Calculated properties

Task: estimate the r2SCAN on HSE06 geometries result for substitutional Cd (Cd_Si) in diamond cubic elemental silicon (charge 0, spin 1, about C3v symmetry, nucleus: Cd with 4 Si at 2.47 to 2.58 Å, part of the defect, 2.57 Å from the atom with the most spin) (remark: the ground state is unsure; the isotropic part lacks core polarization).
Answer: ¹¹¹Cd isotropic hyperfine coupling constant 136 MHz and anisotropic ¹¹¹Cd hyperfine coupling constant b (A∥ = a + 2b) 32.2 MHz

Task: estimate the transition-state theory on HSE06-D3(BJ)//r2SCAN+rVV10 result for the reaction O-H* + HfCl4 → O-HfCl3* + HCl at a full inhibitor layer of 3-hexyne (bound by hexyne + H* → C6H11*; 2.5 per nm²) on amorphous HfO₂ with 6.7×10¹⁴ OH/cm² (1.19 nm² supercell, gas pressure 10 Pa) (remark: not checked against measurements; includes a rearrangement of the surface; one patch of a glass that a learned potential made; with estimated vibrations).
Answer: Arrhenius activation energy at 250 °C, relative to the adsorbed state 1.18 eV, log10 of the forward rate constant from the adsorbed state (s⁻¹) at 250 °C 1.8, base-10 logarithm of the reverse rate coefficient in s⁻¹ at 250 °C 10.6 and log10 of the reaction probability per surface collision at 250 °C -0.7

Task: estimate the DD-PBE0 result for N on O's site in amorphous In-Ga-Zn oxide (In:Ga:Zn = 3:2:1) (at an O site originally bonded to Ga at 1.86 Å, Ga at 1.95 Å, In at 2.15 Å, Fermi level at the conduction band minimum, against ½N2 and ½O2) (remark: a learned potential made the glass; not checked against measurements, and a related check on crystals missed; a single hole may be bound too weakly; one site in one model).
Answer: ΔEf (charge 0) 4.36 eV

Task: estimate the GGA-PBEsol result for a freestanding (112̄0) thin film (t = 0.74 nm) of cobalt metal (P6₃/mmc) (6 monolayers, 300 K, transport along [0001]) (remark: not checked against measurements).
Answer: ballistic conductance per width G/W at -0.2 eV relative to the Fermi level 9.88 G₀/nm, ballistic conductance per width G/W at -0.1 eV relative to the Fermi level 9.34 G₀/nm, ballistic conductance per width G/W at +0.1 eV relative to the Fermi level 10.2 G₀/nm and ballistic conductance per width G/W at +0.2 eV relative to the Fermi level 11.8 G₀/nm

Q: What does r²SCAN give for C54 titanium digermanide (lattice parameters ordered a < b < c) (remark: not checked against measurements)?
A: The Ti p contribution to the projected density of states at the Fermi level is 1 %, the Ti d contribution to the projected density of states at the Fermi level is 70 %, the Ge s-orbital share of the PDOS at EF is 3 %, the Ge p contribution to the projected density of states at the Fermi level is 25 % and the Ge d contribution to the projected density of states at the Fermi level is 2 %.

Q: What does HSE give for a regular Si-Si bond near the interface of SiO2 on Si(001) under 1.5% biaxial compression (1.5 Å into the Si from interface 1, at a site bonded to 1 O + 3 Si, Fermi level at the VBM of Si) (remark: one site in one model; not checked against measurements)?
A: The charge-state +2 formation energy measured from the as-built neutral site is 1.21 eV.

Task: estimate the r²SCAN result for Bi₂Pd₂Sr (P4/nmm) (crystal structure from r2SCAN) (remark: without dispersion, so weakly bound layers or chains may lie too far apart).
Answer: ρ₀λ product along a (constant mean free path approximation) 15.0 ×10⁻¹⁶ Ω m², ρλ along the c axis at constant λ 49.0 ×10⁻¹⁶ Ω m² and resistivity scaling figure of merit ρλ (constant-λ approximation, from orientation-averaged σ) 19.6 ×10⁻¹⁶ Ω m²

Task: estimate the GGA-PBEsol result for Fe at an interstitial site (Feᵢ) in zinc blende boron nitride (charge state +2) (remark: from a small supercell, whose images affect the defect strongly; rough, as an atom is too loosely held to be harmonic).
Answer: spring constant along the Fe–B axis for each of the 4 nearest B atoms 17.7 eV/Å², spring constant along the Fe–N axis for each of the 3 nearest N atoms 17.8 eV/Å² and Fe–N stretching force constant for the 4th to 6th nearest N atoms 15.3 eV/Å²

Task: estimate the ωB97M-V//ωB97X-D3(BJ) result for H⁻ formation from gaseous PH(CF₃) by electron-induced ion-pair dissociation, leaving a rearranged P(CF₃)⁺ fragment (remark: not checked against measurements).
Answer: thermodynamic energy threshold E_thr at 0 K 10.53 eV

Q: What does LAK give for A15 IrV₃ (Pm3̄n) (crystal structure from r2SCAN)?
A: The mean Fermi velocity vF is 4.66 ×10⁵ m/s.

Q: What does ωB97M-V//ωB97X-D3(BJ) give for the dissociative (e,2e) ionization of gas-phase AsH(NH₂) to NH₂⁺ and neutral AsH (remark: not checked against measurements)?
A: The thermodynamic energy threshold E_thr at 0 K is 13.87 eV.

Q: What does HSE06 on r2SCAN+rVV10 geometries give for Nd-doped zinc-blende GaN (4.17% of cations replaced) (no applied stress, one SQS realization with cell contents Ga₄₆Nd₂N₄₈) (remark: this method missed its lab check; 4f levels left out)?
A: The calculated energy band gap (counting any defect levels) is 3.04 eV.

Q: What does r²SCAN give for an In atom (with a share of the trapped electrons; neighbours O at 2.16, 2.23, 2.32 and 2.39 Å; nearest metal Ga at 3.30 Å; 3.45 Å from the defect) at interstitial H (charge -1; as a hydroxyl; nearest metals Ga at 2.4 Å, Ga at 2.5 Å, Ga at 2.7 Å, In at 2.8 Å and Ga at 2.9 Å) in glassy InGaZnO₄ (remark: not checked against measurements; a learned potential made the glass; it may ionize in a larger cell; metals trap two of the electrons, and in HSE06 such forms are almost never as stable as charge +1; without the cell's charged background, about 0.2 eV higher per unit of positive charge; with the core hole its sign may differ)?
A: The initial-state indium 1s core-electron binding energy minus its mean value in the film without defects is 0.21 eV and the initial-state indium 1s core-electron binding energy minus that of the same atom without the defect is -0.21 eV.

Q: What does r2SCAN with HSE06 band edges give for Ge replacing Zn (Ge_Zn) in zinc blende ZnSe (best-case growth conditions for incorporation, μ_Ge = 0 eV and μ_Zn = -1.23 eV with the elemental standard states as zero) (remark: not checked against measurements)?
A: The formation energy at the VBM for charge state +2 is -0.98 eV, the formation energy at the VBM for charge state +1 is -0.04 eV, the formation energy at the VBM for charge state 0 is 1.24 eV and the ΔHf (EF = E_VBM + Eg/2) is 1.17 eV.

Task: estimate the optB88-vdW//rev-vdW-DF2 result for the reaction CH2NC(CH3)NC* + O* → CHNC(CH3)NC* + OH* on Rh(111) (remark: not checked against measurements).
Answer: reaction energy E_rxn, non-interacting separate adsorbates 0.06 eV

Q: What does RPBE give for V_Ru–V_Si complex in Ru₂Si (Pnma) (remark: the same calculation in r2SCAN missed its lab check on diffusion in compounds; its lowest form is 2 × Ru vacancy plus Ru on Si's site; a lower path may exist)?
A: The a-axis diffusion barrier is 1.92 eV, the activation energy for diffusion along a (formation + migration), stoichiometric crystal at 300 °C is 5.16 eV, the migration barrier along the a axis relative to the lowest metastable state on the path is 1.54 eV, the ETS for migration along [100], with the unreconstructed defect as the energy zero is 1.45 eV, the Em along b is 1.87 eV and the activation energy Q for diffusion ∥ b, defect formation energy plus migration barrier, stoichiometric compound at 300 °C is 5.11 eV.